First-principles data

According to r2SCAN+rVV10, SiF4 adsorbed on bare Ir(111) (coverage 0.98 per nm², intact) has a shortest adsorbate-surface F(ads)···Ir(surf) contact (non-bonded) of 3.16 Å and a largest Si-F bond length change upon adsorption of 0.003 Å.